Computed values

Task: estimate the MACE-MPA-0 (machine-learned potential) result for NbRu2RhAl2 (space group P4mm).
Answer: formation energy per atom -0.7 eV/atom

Q: What does LAK give for B5P2AsSb2 (space group R3m, No. 160)?
A: The calculated largest energy gap near the Fermi level is 0.801 eV and the calculated gap between the highest occupied and lowest unoccupied levels is 0.801 eV.

Task: estimate the rev-vdW-DF2 result for Ta2Se3S3 (space group Pm, No. 6).
Answer: formation energy per atom -0.8 eV/atom

Task: estimate the DFT-r2SCAN result for the (100) surface of PbSn4S5 (space group I4, No. 79) (18.3 Å thick film) (remark: doubtful: the cells may differ in a second way, such as a distortion that only some of them made, so their differences needn't come from the stated change).
Answer: calculated band gap 1.2 eV

Q: What does DFT-r2SCAN give for Al4TiGeO10 (space group Amm2, No. 38)?
A: The formation energy per atom is -3.0 eV/atom.

Task: estimate the DFT-PBEsol result for the (11-20) surface of Sc4InSnC2 (space group P-6m2, No. 187) (8.3 Å thick film).
Answer: E_vac − EF 3.1 eV

Task: estimate the r²SCAN+rVV10 result for ZrV2Ge2 (space group P4/mbm, No. 127) (remark: doubtful: it includes the strain energy of another functional's geometry).
Answer: formation energy per atom -0.4 eV/atom

Task: estimate the DFT-r2SCAN result for Vac_{Te}⁰ (site 2 of 4) in MgCd5S2Te4 (space group P1, No. 1) (simulation box of 24 atoms).
Answer: average outward displacement of the defect's nearest neighbors -0.350 Å and maximum change in position of a host atom 0.904 Å

Q: What does MACE-MPA-0 (machine-learned potential) give for a neutral Li-on-Zn antisite (3-fold site) in LiZnBO3 (space group P-1) (48-atom cell, from the pure elements)?
A: The defect formation enthalpy ΔHf is -0.5 eV.

Task: estimate the r²SCAN+rVV10 result for TaTiSi3C5 (space group Cm).
Answer: density of states within about 0.4 eV of the Fermi energy 0.190 states/eV per atom

Q: What does DFT-PBEsol give for VOF2 (space group Cc)?
A: The unit-cell parameter a is 9.163 Å, the lattice parameter b is 5.247 Å and the c-axis lattice parameter is 5.247 Å.

Q: What does DFT-r2SCAN give for Ru3Rh2Co7 (space group P3m1, No. 156)?
A: The density of states within about 0.4 eV of the Fermi energy is 0.955 states/eV per atom, the degree of spin polarisation around EF is -25.67 % and the largest local magnetic moment (spin contribution) is 1.982 μ_B.

Q: What does r²SCAN-L give for AlGaTiO5 (space group Cmc21) (remark: doubtful: it includes the strain energy of another functional's geometry)?
A: The mixing energy relative to Al2TiO5 and Ga2TiO5 in the Cmcm structure is 4.519 meV atom⁻¹.

Q: What does DFT-r2SCAN give for Sc3Pt2Ga3 (space group P-62m, No. 189)?
A: The unit-cell parameter a is 7.072 Å, the c-axis lattice parameter is 3.363 Å, the crystallographic density Dx is 8.369 g/cm3, the average nearest-neighbor distance is 2.749 Å and the shortest interatomic distance is 2.724 Å.

Q: What does DFT-PBEsol give for a (001) film of ScPdGa (about 8 Å thick)?
A: The unit-cell parameter a is 4.353 Å, the lattice parameter b is 6.194 Å, the average nearest-neighbor distance is 2.557 Å and the vertical distance between the top and bottom atoms is 6.380 Å.

Q: What does vdW-DF2 give for a neutral Pd vacancy (next to 1 Ge and 11 Pd) in Pd8Ge (space group I4/mmm) (27-atom cell)?
A: The density of states within about 0.4 eV of the Fermi energy is 1.064 states/eV per atom.

Q: What does sX-LDA give for BaSeAs2O8 (space group C2/m, No. 12) (remark: doubtful)?
A: The directional harmonic mean hole mass ⟨1/mh*⟩⁻¹ is 1.776 m₀.

Task: estimate the r²SCAN+SOC result for Ca_{Pd} in delta-Pd2Al3 (space group P-3m1, No. 164) (1 out of 18) (remark: doubtful: it includes the strain energy of another functional's geometry).
Answer: ΔE_sub 3.9 eV

Q: What does optPBE-vdW give for LaTi7Ni4 (space group Cm, No. 8) (near configuration)?
A: The density of states within about 0.4 eV of the Fermi energy is 1.347 states/eV per atom.

Task: estimate the r²SCAN+D4 result for Vac_{Ga}⁰ (site 2 of 5) in Ga5AlP5Sb (space group Pmm2, No. 25) (simulation box of 24 atoms) (remark: doubtful: the moment doesn't fit the electron count, so bands are partly filled on this k-mesh).
Answer: total magnetization of the cell 1.466 μ_B and largest local magnetic moment (spin contribution) 0.221 μ_B

Task: estimate the r²SCAN+rVV10 result for Ir_{Cr}⁰ in Ti2CrIr (space group P4/mmm, No. 123) (simulation box of 32 atoms) (remark: doubtful: the cells may be in different spin or electronic states, so their differences needn't come from the stated change).
Answer: density of states within about 0.4 eV of the Fermi energy 0.513 states/eV per atom and total magnetization of the cell 4.57 μ_B

Task: estimate the DFT-r2SCAN result for Si_{Bi} in KLi6BiO6 (space group R-3m, No. 166) (1 out of 4) (remark: doubtful: two programs disagree under PBEsol).
Answer: ΔE_sub -2.5 eV

Q: What does OFR2 give for CaSr3Pd (space group Fmm2, No. 42)?
A: The density of states within about 0.4 eV of the Fermi energy is 0.733 states/eV per atom.

Q: What does vdW-DF2 give for La3Pd2Ag (space group R-3c)?
A: The density of states within about 0.4 eV of the Fermi energy is 0.937 states/eV per atom.